InTlCu2Se4 in I-4, under uniaxial strain of -1.2% in the [001] direction by DFT (PBE) → average lateral strain 0.469 %